Computed values

Calculations on the reaction MoH2Cp2* → MoHCp2* + H* on Si-terminated tetragonal MoSi2(112) precovered with 6.1 Cl per nm² (1.65 nm² cell) with harmonic transition-state theory on optB88-vdW//rev-vdW-DF2 (remark: the same calculation in rev-vdW-DF2 missed its lab check on clean surfaces' barriers; the surface itself rearranges; includes a transfer of charge that depends on the cell, and is probably overstated; the layer rearranges into a higher form than its reference, and a lower one may exist; the search may have missed a lower arrangement of the layer; may include a further rebuilding of the surface; getting through the layer probably has a higher barrier; may be too fast, as any rise to the separated fragments isn't counted) yield a log10(k_f/s⁻¹) at 200 °C of 6.8, a log10(k_f/s⁻¹) at 300 °C of 7.6 and a log10(k_f/s⁻¹) at 400 °C of 8.3.
Calculations on the reaction CHOH* → COH* + H* on Si-terminated HfSi(210) (axes b < c < a) with harmonic transition-state theory on RPBE//rev-vdW-DF2 yield a log10(k_f/s⁻¹) at 200 °C of 1.7, a log10(k_f/s⁻¹) at 300 °C of 3.7, a log10(k_f/s⁻¹) at 400 °C of 5.1 and a log10 of the backward rate constant in site⁻¹ s⁻¹ at 300 °C and unit coverages of 7.3.
Calculations on Mo(c-CCHCHCHCHCH)* → Mo* + c-CCHCHCHCHCH* on Mo(321) with harmonic transition-state theory on rev-vdW-DF2 (remark: this method missed its lab check on barriers; an adsorbate's ring lies on the surface, and has nearly left its metal; the barrier may be far too high, as the path may not begin at the reactant's lowest pose) yield a log10(k_f/s⁻¹) at 200 °C of -1.1, a log10(k_f/s⁻¹) at 300 °C of 1.3 and a log10(k_f/s⁻¹) at 400 °C of 3.0.
Calculations on the reaction Zr(N(CH3)2)3(Cp)* → Zr(N(CH3)2)2(Cp)* + N(CH3)2* on Si-terminated ZrSi2(021) (axes c < a < b) with harmonic transition-state theory on rev-vdW-DF2 (remark: this method missed its lab check on barriers) yield a log10(k_f/s⁻¹) at 200 °C of 8.2, a log10(k_f/s⁻¹) at 300 °C of 8.9, a log10(k_f/s⁻¹) at 400 °C of 9.4, a log10 of the backward rate constant in site⁻¹ s⁻¹ at 300 °C and unit coverages of -6.6 and a log10 of the reaction probability per gas-surface collision at 300 °C of -0.6.
Calculations on the reaction Ru(C6H6)(chd)* → Ru(chd)* + C6H6* on Al-terminated RuAl(100) precovered with 4.3 C2H5 per nm² (1.61 nm² cell, chd: 1,3-cyclohexadiene) with harmonic transition-state theory on r²SCAN+rVV10//rev-vdW-DF2 (remark: the same calculation in rev-vdW-DF2 missed its lab check on clean surfaces' barriers; the barrier may be too high, as the path starts above the reactants' lowest state; the saddle has no imaginary mode on a rigid slab; may be too fast, as any rise to the separated fragments isn't counted) yield a log10(k_f/s⁻¹) at 200 °C of -8.4, a log10(k_f/s⁻¹) at 300 °C of -4.9, a log10(k_f/s⁻¹) at 400 °C of -2.5 and a base-10 logarithm of the reaction probability per incident gas molecule at 300 °C, if not blocked by the layer of -17.2.
With harmonic transition-state theory on RPBE//rev-vdW-DF2, we obtain for the reaction HfCp2Cl2* → HfCp2Cl* + Cl* on Hf/N-terminated HfN(100) (remark: the saddle has no imaginary mode on a rigid slab) a log10(k_f/s⁻¹) at 200 °C of 4.3, a log10(k_f/s⁻¹) at 300 °C of 5.7, a log10(k_f/s⁻¹) at 400 °C of 6.7, a log10 of the backward rate constant in site⁻¹ s⁻¹ at 300 °C and unit coverages of 4.9 and a log10 of the reaction probability per gas-surface collision at 300 °C of -6.6.
Calculations on the cyclo[C(CH2CH3)(SiI2)CHCHCHCH]* → cyclo[C(CH2CH3)(SiI)CHCHCHCH]* + I* step on NiSi(010) (mixed Ni/Si termination, axes b < a < c) with harmonic transition-state theory on RPBE//rev-vdW-DF2 (remark: may include a sideways shift of the top layer, which this method favours) yield a log10(k_f/s⁻¹) at 200 °C of 10.2, a log10(k_f/s⁻¹) at 300 °C of 10.6, a log10(k_f/s⁻¹) at 400 °C of 10.9 and a log10 of the backward rate constant in site⁻¹ s⁻¹ at 300 °C and unit coverages of 7.1.
With harmonic transition-state theory on r²SCAN+rVV10//rev-vdW-DF2, we obtain for CH3CH(CH2)CH3 ligand loss from adsorbed Al(CH3CH(CH2)CH3)2, Al(CH3CH(CH2)CH3)2* → Al(CH3CH(CH2)CH3)* + CH3CH(CH2)CH3*, on the Al-terminated Ni2Al3(10-11) surface (remark: the same calculation in rev-vdW-DF2 missed its lab check on barriers; the saddle has no imaginary mode on a rigid slab) a log10(k_f/s⁻¹) at 200 °C of 10.7, a log10(k_f/s⁻¹) at 300 °C of 11.0, a log10(k_f/s⁻¹) at 400 °C of 11.2 and a log10 of the backward rate constant in site⁻¹ s⁻¹ at 300 °C and unit coverages of 5.4.
Calculations on the reaction Co(Me-amd)2* → Co(CH3NC(CH3)NCH2)(Me-amd)* + H* on Co/Si-terminated CoSi(100) precovered with 14.1 Si per nm² (1.56 nm² cell, Me-amd: N,N'-dimethylacetamidinate) with harmonic transition-state theory on optB88-vdW//rev-vdW-DF2 (remark: the same calculation in rev-vdW-DF2 missed its lab check on clean surfaces' barriers; the surface itself rearranges; may be too fast, as any rise to the separated fragments isn't counted) yield a log10(k_f/s⁻¹) at 200 °C of -0.3, a log10(k_f/s⁻¹) at 300 °C of 2.0, a log10(k_f/s⁻¹) at 400 °C of 3.6 and a log10 of the reaction probability per gas-surface collision at 300 °C of 0.0.
With harmonic transition-state theory on r²SCAN+rVV10//rev-vdW-DF2, we obtain for cleavage of a bond to H in SiH3N(C(CH3)(NCH3))(CH3)* forming SiH2N(C(CH3)(NCH3))(CH3)* and H* on CoSi2(110) terminated by a mixed Co/Si layer (remark: the same calculation in rev-vdW-DF2 missed its lab check on barriers; it probably has a faster way to split) a log10(k_f/s⁻¹) at 200 °C of 12.2, a log10(k_f/s⁻¹) at 300 °C of 12.3, a log10(k_f/s⁻¹) at 400 °C of 12.4, a log10 of the backward rate constant in site⁻¹ s⁻¹ at 300 °C and unit coverages of -2.2 and a log10 of the reaction probability per gas-surface collision at 300 °C of 0.0.
With harmonic transition-state theory on RPBE//rev-vdW-DF2, we obtain for the reaction Pt(PF3)2* → Pt(PF3)* + PF3* on Si-terminated PtSi(011) (axes b < a < c) precovered with 10.1 Si per nm² (1.58 nm² cell) a log10(k_f/s⁻¹) at 200 °C of 8.8, a log10(k_f/s⁻¹) at 300 °C of 9.6, a log10(k_f/s⁻¹) at 400 °C of 10.2 and a log10 of the backward rate constant in site⁻¹ s⁻¹ at 300 °C and unit coverages of 11.0.
With harmonic transition-state theory on optB88-vdW//rev-vdW-DF2, we obtain for the reaction CCCH2CHC(O)O* + O* → CCCH2CC(O)O* + OH* on the Ir(100) surface (remark: the same calculation in rev-vdW-DF2 missed its lab check on barriers) a log10 of the forward reaction rate per site in s⁻¹ at unit coverages and 200 °C of 1.2, a log10 of the forward reaction rate per site in s⁻¹ at unit coverages and 300 °C of 3.4, a log10 of the forward reaction rate per site in s⁻¹ at unit coverages and 400 °C of 4.9 and a log10 of the backward rate constant in site⁻¹ s⁻¹ at 300 °C and unit coverages of 0.8.